Simulation summary

crystal & space group & system & method & remark & result \\
\hline
beta-silicon nitride & - & Mg-for-Si substitution, charge -1, Cs symmetry, atom: the defect's Mg, with 4 N as neighbours & r2SCAN & - & on-site force constant (stiffest axis, with all other atoms held) 22.6 eV/Å²; on-site force constant (middle axis, with all other atoms held) 18.9 eV/Å²; on-site force constant (softest axis, with all other atoms held) 13.0 eV/Å² \\
Li-Nb co-doped wurtzite GaN with 4.17% Li and 4.17% Nb on the cation sites & - & unstressed, disorder represented by a single Ga$_{44}$Li$_{2}$Nb$_{2}$N$_{48}$ quasirandom cell & LDA & not checked against measurements & longitudinal sound speed along c at open circuit 7.78 km/s \\
ligand loss from adsorbed Ir(cyclo[C(CH$_{2}$)CHCHCHCH])(chd) to give Ir(chd)* and cyclo[C(CH$_{2}$)CHCHCHCH]* on Ir(211) & - & chd: 1,3-cyclohexadiene & RPBE//rev-vdW-DF2 & a pose with a barely broken bond is lower; an earlier saddle may be higher & activation barrier from the adsorbed reactant 0.10 eV \\
the reaction Ru(CH3C(CH)CHC(CH2)CH3)(EtCp)* → Ru(EtCp)* + CH3C(CH)CHC(CH2)CH3* on Ru(0001) & - & - & r2SCAN+rVV10//rev-vdW-DF2 & the same calculation in rev-vdW-DF2 missed its lab check; the barrier may be far too high, as the path may not begin at the reactant's lowest pose & activation barrier from the adsorbed reactant 0.34 eV \\
SiO2 & - & recoiling O atom, α-quartz structure, bonded to 2 Si, 180-atom cell at 0 K, kicked about 3° off the line of one of its bonds, away from that neighbour, 43° from pointing at a bonded neighbour, 109° from the c axis, on a line that passes 1.1 Å from the Si atom 1.2 Å ahead, one trajectory after a recoil of 18.8 eV & r2SCAN & not checked against measurements & potential energy over the perfect crystal's (at the trajectory's highest frame) 15.42 eV \\
hydroxylated TiO$_{2}$ (anatase) (001), 4.7 terminal OH/nm^2 & - & reaction O-H* + TiCl4 → O-TiCl3* + HCl (first ligand exchange), surface cell area 1.28 nm² & r2SCAN+rVV10 & a more strongly bound state lies off this path & zero-point correction to the adsorption energy before reaction 0.03 eV \\
gas-phase reaction Ti(NMe2)4 + H2S → Ti(NMe2)3(SH) + HNMe2 & - & - & transition-state theory on ωB97M-V//PBE0-D3(BJ) & not checked against measurements; the barrier from the reactants' complex may be much higher & log10 of the rate per molecule in s⁻¹ under 100 Pa of the co-reactant (200 °C) 1.5; log10 of the rate per molecule in s⁻¹ under 100 Pa of the co-reactant (300 °C) 1.7; log10 of the rate per molecule in s⁻¹ under 100 Pa of the co-reactant (400 °C) 1.8 \\
baddeleyite-type hafnium oxide & - & Ni interstitial defect, charge -1, spin 1/2, about C1 symmetry, nucleus: O with 4 Hf at 2.10 to 2.26 Å and 1 Ni at 2.14 Å, 2.14 Å from the atom with the most spin & HSE06 & this charge is never the stable one & net p spin on the atom (in its PAW sphere) 0.044 electrons \\
β-gallium oxide & - & P-for-O substitution, 3-fold O site (bonded to 2 tetrahedral Ga), q = +1, off-site P, without phonon–carrier scattering, defect density 1e20 cm⁻³ & PBEsol (partly with r2SCAN force constants) + T-matrix and Boltzmann transport & the same calculation in r2SCAN missed its lab check on dopants that give free carriers & mean phonon-defect scattering rate from the mass change alone (1.5 THz) 0.020 ns⁻¹; mean phonon-defect scattering rate from the mass change alone (2 THz) 0.079 ns⁻¹; mean phonon-defect scattering rate from the mass change alone (3 THz) 0.53 ns⁻¹; mean phonon-defect scattering rate from the mass change alone (4 THz) 2.2 ns⁻¹; mean phonon-defect scattering rate from the mass change alone (6 THz) 15 ns⁻¹ \\
adsorbed O atom on Co(0001) & - & - & rev-vdW-DF2 & - & net Bader charge on the adsorbate -0.93 e; work function change on adsorption (one adsorbate per 0.85 nm²) 0.12 eV; highest harmonic wavenumber of the adsorbate 482 cm-1 \\
aluminum (Al) & Fm$\bar{3}$m, No. 225 & (110) surface orientation, [1$\bar{1}$0] transport direction, no grain boundaries, purely diffuse surface scattering & r2SCAN + a Boltzmann size-effect model & not checked against measurements & square-wire resistivity at 295 K (5 nm wide) 13.1 μΩ cm; square-wire resistivity at 295 K (10 nm wide) 7.59 μΩ cm; square-wire resistivity at 295 K (20 nm wide) 4.80 μΩ cm \\
wurtzite beryllium oxide & P6$_{3}$mc, No. 186 & Co interstitial defect & DD-RSH-CAM & the guest may have taken a host atom's site & distance from the Co atom to its nearest neighbour, O (charge +2) 1.82 Å \\
GaAs (F-43m) with Mg replacing 3.7% of the Ga atoms (8.1×10²⁰ cm⁻³) & - & periodic neutral impurities, r2SCAN lattice of the undoped host, spin-orbit coupling neglected & LAK on r2SCAN geometries & not checked against measurements & energy of the conduction valley at L relative to the band edge (undoped host) 0.272 eV; change on doping in the energy of the conduction valley at L relative to the band edge 0.017 eV \\
interstitial H in amorphous In-Ga-Zn oxide (In:Ga:Zn = 2:1:1) & - & charge -1, with H bonded to In at 1.78 Å, In at 2.28 Å, and 2.47 Å from the nearest O & r2SCAN & a learned potential made the glass; this method's wavenumbers just missed their lab check & highest harmonic wavenumber of H 1556 cm-1; Bader charge of H -0.42 e \\
CH$_{3}$I* dissociation to CH$_{3}$* + I* over ε-TaN(10$\bar{1}$1) with N termination & - & - & rev-vdW-DF2 & - & C-I distance in the transition state (breaking bond) 2.48 Å; magnitude of the transition state's imaginary frequency (rigid slab) 120 cm-1; net Bader charge on the adsorbate in the transition state -0.31 e; zero-point correction to the forward barrier -0.04 eV \\
4H-silicon carbide & - & Cu-for-C substitution, 4H, C(k) site, neutral charge state, 3 unpaired electrons, defect concentration 1×10²⁰ cm⁻³ & r2SCAN + T-matrix and Boltzmann transport & this method missed its lab check; leaves out scattering by the defect's spin or reorientation & mean phonon-defect scattering rate from the mass change alone (2 THz) 0.27 ns⁻¹; mean phonon-defect scattering rate from the mass change alone (3 THz) 1.7 ns⁻¹; mean phonon-defect scattering rate from the mass change alone (4 THz) 7.2 ns⁻¹; mean phonon-defect scattering rate from the mass change alone (6 THz) 110 ns⁻¹; mean phonon-defect scattering rate from the mass change alone (8 THz) 130 ns⁻¹; mean phonon-defect scattering rate from the mass change alone (12 THz) 57 ns⁻¹ \\
InGaZnO4 & P2/m & Pt on Ga's site, Ga and Zn ordered in rows, charge +2, spin 1/2, about C1 symmetry, nucleus: Ga with 5 O at 1.85 to 2.17 Å, 3.42 Å from the atom with the most spin & r2SCAN on HSE06 geometries & the isotropic part lacks core polarization; in a test radical the isotropic part was over 25% off the all-electron value & isotropic ⁶⁹Ga hyperfine coupling a 25.0 MHz; axial ⁶⁹Ga hyperfine coupling b (A∥ = a + 2b) 5.76 MHz \\
bixbyite indium oxide & - & N-for-O substitution adjacent to a F-for-O substitution, charge 0, atom: In with 4 O at 2.11 to 2.26 Å, 1 N at 2.12 Å and 1 F at 2.53 Å, 2.1 Å from the defect & r2SCAN ΔSCF & such values missed their lab check, which had only other elements & core-level In 3d binding-energy shift (relative to the same site in the perfect crystal) -0.15 eV; core-level In 3d binding-energy shift (relative to the mean over In's sites in the perfect crystal) -0.14 eV; initial-state part of the In 3d shift (relative to the same site in the perfect crystal) -0.03 eV; final-state (screening) part of the In 3d shift (relative to the same site in the perfect crystal) -0.12 eV \\
surface-bound CH$_{3}$ on the (321) facet of molybdenum & - & 1.11 nm² surface supercell & rev-vdW-DF2 & - & work function (0.9 per nm²) 4.29 eV; mean Bader charge per adsorbate (0.9 per nm²) -0.46 e; work function (3.6 per nm²) 3.91 eV; mean Bader charge per adsorbate (3.6 per nm²) -0.51 e; work function (5.4 per nm²) 3.72 eV; mean Bader charge per adsorbate (5.4 per nm²) -0.50 e \\
Hf$_{0.5}$Zr$_{0.5}$O$_{2}$ (polar orthorhombic, Pca2_1) co-doped with Y on 3.12% and Gd on 3.12% of cation sites, with charge-compensating vacancies on 1.56% of the O sublattice & - & no applied stress, one quasirandom Hf$_{15}$Zr$_{15}$YGdO$_{63}$ supercell, single-domain homogeneous reversal, Pbcm-mediated, O crossing from one side of the cation planes to the other & LDA & the same calculation in r2SCAN+rVV10 missed its lab check; real films switch at far lower fields & intrinsic coercive field from the path's steepest slope (forward) 17.7 MV/cm; intrinsic coercive field from the path's steepest slope (backward) 16.7 MV/cm \\
F⁻-induced Si–O bond scission in the SiO$_{2}$ model cluster SiF$_{3}$-OSiF$_{3}$ in water & - & 3 additional explicit H₂O, etchant at 1 mol L⁻¹, associative reaction path & ωB97M-V/SMD//B3LYP-D4 & this method missed its lab check; no saddle was found, so a constrained structure stands in for it & Gibbs energy of the first transition state relative to the separated reactants (Si-F forms, 25 °C) 32.5 kJ/mol \\
cubic boron arsenide & - & B vacancy, net spin moment: 2 μB for charge -1, 1 μB for charge -2 & r2SCAN & the spin is unsure; such values missed their lab check & relaxation energy (charge -1, from the geometry of charge -2) 0.08 eV; Huang Rhys factor (charge -1, from the geometry of charge -2) 3.7; effective phonon energy (charge -1, along the -1/-2 configuration coordinate) 22 meV; relaxation energy (charge -2, from the geometry of charge -1) 0.08 eV; Huang Rhys factor (charge -2, from the geometry of charge -1) 3.9; effective phonon energy (charge -2, along the -1/-2 configuration coordinate) 21 meV \\
gaseous RuO3(OB(OSiH3)2)(OH) & - & - & ωB97X-D3(BJ) & a species has a lower, rearranged form & dipole moment 0.89 D \\
gas-phase dissociative ionization e⁻ + AlMe3(NHMe2) → AlMe3⁺ + HNMe2 + 2 e⁻ & - & - & PBE0-D3(BJ)//ωB97X-D3(BJ) & not checked against measurements & thermochemical threshold energy at 0 K 9.91 eV \\